Computed values

With SevenNet-l3i5 (machine-learned potential), we obtain for ThSF2 in Pmmn, no. 59 a bulk modulus of 119 GPa. With DFT-PBEsol, we obtain for Sc4RhCu2In in R-3m (at 8 GPa) a density of states within about 0.2 eV of the Fermi level of 0.639 states/eV per atom. Calculations on PdSe in P63mc, no. 186 with vdW-DF2 yield a density of states within about 0.2 eV of the Fermi level of 1.147 states/eV per atom, a mean Fermi velocity of 3.727 10⁵ m/s and an energy relative to the R-3m structure of 99.65 meV/atom. With SG4, we obtain for Sr2SH2 in P-3m1, no. 164 an elastic constant C13 of 28.24 GPa, an elastic constant C33 of 79.91 GPa, an elastic constant C44 of 31.33 GPa, a median energy of the optical transitions of 6.321 eV, a Poisson's ratio (Hill average) of 0.235 and a longitudinal speed of sound in a polycrystal of 4.895 km/s.